First-principles data

When the Cs2RbAg(1 0 0) surface (P2_1/m, #11) is calculated with DFT-r2SCAN, the surface formation energy is 0.07 J/m2.
When HgCd3SnTe6 (Cc, #9) is calculated with DFT-HSE06, the V/N is 35.5 Å³ per atom.
When Ir3Ge2 (Pnma, #62) is calculated with DFT-r2SCAN, the theoretical band gap is 0.00 eV.
When YRhN2 (R-3m, #166) is calculated with DFT-r2SCAN, the E_f is -0.86 eV atom⁻¹.
We ran r2SCAN+rVV10 on Tl2ReTcS4 (P1) and found that its bulk modulus B_0 is 32 GPa.
When the ScMg3Al5C6(10-10) surface (P31m, #157) is calculated with DFT-r2SCAN, the surface formation energy is 2.40 J/m2.
When In5AsP4 (Cmc2_1, #36) is calculated with r2SCAN+rVV10, the modulus of elasticity in shear is 32 GPa and the Young's modulus of elasticity is 84 GPa.
When Ag3Hg (Pm-3m, #221) is calculated with DFT-r2SCAN, the magnetic moment per atom is 0.00 μB per atom.